Calculated properties

- amorphous SiO2 with 4.1 OH per 100 Å² of surface, reaction O-H* + RuO4 → O-RuO3(OH)* at a full inhibitor layer of butylphosphonic acid (bound by BuPO3H2 + OH* → PC4H10O3* + H2O; 3.4 per nm²), 1.45 nm² periodic slab, gas held at 10 Pa: transition-state theory on rev-vdW-DF2//r2SCAN+rVV10 (remark: not checked against measurements; one patch of a glass that a learned potential made; the product can fall back, so it assumes a further step that takes 1 s; the slab has a lower form; with estimated vibrations) log₁₀ of the net reaction rate per surface site (s⁻¹) at 150 °C, side reactions ignored -32.8, log₁₀ of the net reaction rate per surface site (s⁻¹) at 250 °C, side reactions ignored -28.9, log₁₀ of the net reaction rate per surface site (s⁻¹) at 350 °C, side reactions ignored -26.2